First-principles data

| Crystal | Symmetry | System | Method | Peak emission energy E$_{em}$ for hole capture at charge -1 (if radiative) [eV] | 300 K emission peak width (FWHM) for capture of a VBM hole by the -1 charge state [eV] |
|---|---|---|---|---|---|
| wolframite-type ScTaO$_{4}$ | P2/c, No. 13 | O$_{i}$ | r2SCAN with HSE06 band edges | 0.91 | 0.84 |